First-principles data

crystal, space group, case, functional, remark, result
Nb2P3Ta, #38, -, SevenNet-l3i5 (machine-learned potential), -, ΔHf -1.01 eV per atom
anti-NiAs-type NNb, -, -, LDA, without LO-TO splitting, highest-frequency Γ mode without LO–TO splitting 678 cm⁻¹
ordered In3.5Al0.5N3Sb, #6, -, PET-OMat-S (machine-learned potential), without LO-TO splitting, highest-frequency Γ mode without LO–TO splitting 660 cm⁻¹
Au2In3Sn, #160, +0.5% [1-100] uniaxial strain, GGA-PBEsol, -, unit-cell parameter a 4.655 angstrom; unit-cell parameter c 22.80 angstrom; D_calc 10.01 g/cm³; average nearest-neighbor distance 2.831 angstrom; shortest In–X distance (X in the first shell) 2.816 angstrom; maximum first-shell bond length around indium 2.885 angstrom
CuInSn2O6, Amm2, -, TPSS, -, total magnetic moment per atom 0.01 Bohr magnetons per atom
Hf2ZrTiO8, P-4m2, at 1.5 GPa, GGA-PBE, -, unit-cell parameter a 3.548 angstrom; unit-cell parameter c 10.43 angstrom; D_calc 7.891 g/cm³; average nearest-neighbor distance 2.028 angstrom; shortest Zr–X distance (X in the first shell) 2.052 angstrom; maximum first-shell bond length around zirconium 2.052 angstrom
AgO, P42/mmc, +1.5% biaxial strain in the (001) plane, PET-OMat-S (machine-learned potential), -, softest optical mode frequency at q = 0 (negative if unstable) 107.1 cm⁻¹
CuMgO8W2, #3, -, PET-OMat-S (machine-learned potential), without LO-TO splitting, highest-frequency Γ mode without LO–TO splitting 836 cm⁻¹